[RPBE on rescaled PBEsol geometries] AlCo [Pm-3m], isolated [100] nanowire with a diameter of 1.27 nm, made, modeled as a periodic Al16Co16 cell of 32 atoms: density of states at the Fermi level = 0.625 states/(eV atom)